KHg4In6 (P4/mmm) / GGA-PBE / volume 30.3 Å³ per atom
YScAl (Pnma) / r2SCAN meta-GGA / volume 24.1 Å³ per atom
LiGaF4 (Cmmm), NSP calculation / r2SCAN meta-GGA / volume 10.4 Å³ per atom
La2Cu (P63/mmc) / GGA-PBEsol / volume 29.6 Å³ per atom
La2BeSi5 (Amm2) / r²SCAN+rVV10 / volume 19.0 Å³ per atom
Co3SnGe2 (P6/mmm) / r2SCAN meta-GGA / volume 14.3 Å³ per atom
HfTiN (Cmmm) / r2SCAN meta-GGA / volume 13.8 Å³ per atom
Cs2RbGaF6 (Fm-3m) / r2SCAN meta-GGA / volume 19.2 Å³ per atom
W2Mo (P-3m1) / r2SCAN meta-GGA / volume 15.8 Å³ per atom
WOs (Pnma) / r2SCAN meta-GGA / volume 15.1 Å³ per atom
Mg3Ga2O6 (C2/m) / HSE06 hybrid DFT / volume 9.8 Å³ per atom
Zn4AlPS4 (I-4) / r2SCAN meta-GGA / volume 19.8 Å³ per atom